| compound | symmetry | theory | mixing energy relative to Mn2CoSi and Fe2CoSi in the F-43m structure [meV atom⁻¹] |
|---|---|---|---|
| MnFeCoSi (manganese iron cobalt silicide) | F-43m, cubic | PET-OMat-S (machine-learned potential) | -16.93 |
| MnFe3Co2Si2 (manganese iron cobalt silicide) | P-4m2, tetragonal | PET-OMat-S (machine-learned potential) | -6.169 |